Sr2Cl2BrI [R3m], +3.6% biaxial strain in the (0001) plane by GLLB-SC -> theoretical smallest direct gap 7.974 eV
hexagonal TaCrN2 [P-6m2, No. 187], external pressure of 6 GPa by r²SCAN -> magnetic moment per atom 0.24 μ_B/atom
Cd2HgSeTe2 [I-4m2] by r²SCAN -> wavenumber of the lowest-lying optical phonon at the Brillouin zone centre (negative if imaginary) 24.12 cm-1
BrF3 [Cmc21] by vdW-DF-C09 (remark: doubtful: it relaxed to a cell whose proportions differ from the given one's by over 8%) -> hole conductivity effective mass (directional harmonic mean) 1.643 mₑ
trigonal Al2AsSb [P3m1, No. 156] by r²SCAN+D3(BJ)-ATM -> me* 0.14 mₑ
orthorhombic Ti3ZrSi4 [Pmmm, No. 47], (010) biaxial strain, ε∥ = +1.6%, ε⊥ = 0 by PBEsol -> nearest-neighbor distance averaged over all atoms 2.674 Å, min. Si–1NN distance 2.642 Å, d_max from Si to its first coordination shell 2.931 Å
orthorhombic FeCuSi2 [Pmn2_1, No. 31] by PBE -> theoretical band gap Eg 0.00 eV
monoclinic GeSiO4 [P2_1, No. 4], (001) biaxial strain, ε∥ = +1.5%, ε⊥ = 0 by B3LYP -> theoretical smallest direct gap 6.051 eV
AgAl [P-6m2], +0.8% biaxial strain in the (0001) plane by revPBE+D3(BJ)+SOC -> electronic DOS in a window of about ±0.2 eV centered on the Fermi energy 0.239 states/eV per atom, mean Fermi speed 9.686 10⁵ m/s
monoclinic In3Cu5O4 [Pm, No. 6], external pressure of 2 GPa by PBEsol -> electronic DOS in a window of about ±0.4 eV centered on the Fermi energy 0.166 states/eV per atom
tetragonal LiPbTiH6 [I-4m2, No. 119] by PBE -> maximum local spin moment 0.276 μ_B
hexagonal Mn6IrPd [P-6m2, No. 187] by r²SCAN -> electronic DOS in a window of about ±0.2 eV centered on the Fermi energy 0.751 states/eV per atom